crystal	case	theory	remark	C 1s core-level binding energy (CLBE, from the surface's pre-adsorption vacuum level, aligned to one measured peak) [eV]
OH-terminated amorphous InGaZnO4 (6.9 OH nm⁻²)	C atom (bonded to H and 2 C; one of 5 alike) of intact adsorbed aniline, coverage 0.86 per nm²	HSE06 ΔSCF on r²SCAN+rVV10 geometries	its lab check passed, but had no case like this; one small patch, and a learned potential made the glass; the surface is metastable, as it has a lower form	289.95